Simulation summary

Formula, Space group, Theory, Shear modulus [GPa], Elastic modulus (E) [GPa]
Cs2Ir5O10, Amm2, r²SCAN, 23, 62
La2SbN, P2_1/m, r²SCAN, 28, 72
CsW3Te3, P6_3/m, r2SCAN+rVV10, 19, 48
Sc4TeS4, I4/m, r²SCAN, 50, 123
sodium metagallate, R-3m, r2SCAN+rVV10, 87, 217
Sc3SiB6, P2/m, r²SCAN, 157, 362
CrCo6IrAs24, P-1, r²SCAN, 89, 214
AlCrS3, Cmc2_1, r2SCAN+rVV10, 26, 65
AgCu3O4, Cmmm, r²SCAN, 21, 60
Ni(IO3)2, P21, r2SCAN+U, 24, 60
Ba7Ta6O21, R-3m, r²SCAN, 75, 190
K8Tl3Nb2O6F9, I4/mmm, r²SCAN, 21, 56
pirquitasite (AZTS), I-4, r2SCAN+rVV10, 15, 42
Nd2ThPt2, C2/m, r²SCAN, 24, 64
Nb2In4Ga, P4/mbm, r²SCAN, 68, 168
CsRbTl2Te4, I422, r2SCAN+rVV10, 11, 27
VO[BO2F(OH)], P-1, r2SCAN+U+rVV10, 22, 51
WRu2Os, Pmmn, r²SCAN, 189, 482
gamma′-TiCo3, -, GGA-PBEsol, 114, 294
SrScZn3, R-3m, r2SCAN+rVV10, 23, 59
Ti6N7, Cm, r²SCAN, 170, 417
scandium orthovanadate, P-1, r²SCAN, 38, 99
Ca2FeGaO6, P2_1/c, r2SCAN+U, 90, 228
Ga12SbAs2P9, P31m, r2SCAN+rVV10, 53, 131